First-principles data

Compound & Space group & Case & Method & Remark & Result & experiment \\
\hline
La$_3$Se$_6$Y & R$\bar{3}$ & - & DFT-r2SCAN & - & volume 32.8 Å³ per atom & - \\
HfLa$_2$SeTe$_4$ & Pnma & - & r²SCAN+rVV10 & - & calculated least direct gap 0.94 eV & - \\
IrSiTe & C2/c & (110) surface & r²SCAN+rVV10 & - & work function 4.84 eV & - \\
SiTiY & I4/mmm & - & DFT-r2SCAN & - & magnetic moment 0.60 μB per atom & - \\
VMo2CrAl6Si2 & P1 & - & DFT-r2SCAN & - & volume 14.6 Å³ per atom & - \\
Au$_2$NbTi$_2$ & I4/mmm & - & optB86b-vdW & - & density 11.41 g/cm³; states at Fermi level 1.16 per eV per atom & - \\
hexagonal lanthanum oxide & P$\bar{3}$m1 & - & DFT-HSE06 & - & magnetic moment 0.00 μB per atom & - \\
Be$_3$Cu$_2$Ni$_4$Si$_3$ & P6$_3$/mmc & - & DFT-r2SCAN & - & bulk modulus 182 GPa & - \\
CsGe$_3$Rh$_4$ & P4/nmm & (001) slab & r²SCAN+rVV10 & - & surface energy 0.48 J/m² & - \\
La$_{32}$NTe$_{23}$ & I$\bar{4}$ & (112) slab & r²SCAN+rVV10 & perhaps lowered by a distortion & surface energy 0.89 J/m² & - \\
tetragonal thallium indium diselenide & - & - & r²SCAN+rVV10 & - & formation energy -0.67 eV per atom & - \\
AuGaS$_2$ & Ibam & - & HSE06+D3 & - & volume 20.7 Å³ per atom & - \\
Ho3CuSiSe7(10-10) surface & P6_3, No. 173 & - & DFT-r2SCAN & 4f levels left out & ionization energy 5.58 eV & - \\
alpha-vanadium pentoxide & Pmmn & - & r²SCAN+D4 & - & shear modulus 38 GPa; Young's modulus 98 GPa & - \\
Ge$_4$Mg$_3$Na$_6$Se$_{12}$ & P2 & - & DFT-r2SCAN & - & volume 24.1 Å³ per atom & - \\
CoSTe & Pca2$_1$ & - & DFT-r2SCAN & - & magnetic moment 0.33 μB per atom & - \\
Cu$_2$O$_7$Si$_3$ & P2$_1$/m & - & r²SCAN+U+rVV10 & - & formation energy -2.39 eV per atom & - \\
AlGaNa$_2$Te$_4$ & I$\bar{4}$2m & (110) slab & r²SCAN+rVV10 & - & ionization energy 4.05 eV & - \\
low-temperature phase manganese bismuth & P6$_3$/mmc & - & DFT-r2SCAN & - & magnetic moment 1.97 μB per atom & saturation moment per atom 1.98 μB (0 K) \\
Ag$_{24}$Li$_8$Po$_5$ & P$\bar{3}$ & neutral lithium vacancy (V$_\text{Li}$), Li-rich limit & DFT-r2SCAN & - & formation energy 1.49 eV & - \\
Li2Mo3S4 & P1 & neutral S vacancy, S-rich & r²SCANh & - & formation energy 3.98 eV & - \\
BeSnAs2 & Pna21 & (120) surface & DFT-r2SCAN & - & surface energy 0.72 J/m² & - \\
CsRu$_2$Sc$_3$Sn & I4/mmm & (001) slab & DFT-r2SCAN & - & surface energy 0.06 J/m² & - \\
MgZnBe3Se3S2 & Cmc21 & carriers: holes & HSE06 with spin-orbit coupling where it matters, averaged at 300 K, over all directions & - & mean hole mass in HSE06 0.64 mₑ & - \\
Au$_2$NTa$_2$ & P$\bar{3}$m1 & - & DFT-r2SCAN & - & volume 15.3 Å³ per atom & - \\
Br$_{48}$Co$_2$Zr$_{25}$ & R3m & (0001) slab & r²SCAN+rVV10 & - & surface energy 0.15 J/m² & - \\
CuGdSrSe$_3$ & No. 62 & - & r²SCAN+rVV10 & - & shear modulus 29 GPa; Young's modulus 73 GPa & - \\
HfN$_4$Ti$_4$ & C2/c & - & DFT-r2SCAN & - & calculated band gap 0.00 eV & - \\
H8Si9C4O15F6 & P1 & - & DFT-r2SCAN & - & formation energy -2.27 eV per atom & - \\
scandium molybdate & R$\bar{3}$c & - & DFT-r2SCAN & - & magnetic moment 0.00 μB per atom & - \\
EuZrSi2O7 & C2 & (132) surface & DFT-r2SCAN & may be polar & surface energy 1.27 J/m² & - \\
SnZr$_2$ & Pnma & - & DFT-r2SCAN & - & density 7.46 g/cm³; energy above competing phases 35 meV/atom; cohesive energy 5.41 eV/atom; states at Fermi level 0.78 per eV per atom & - \\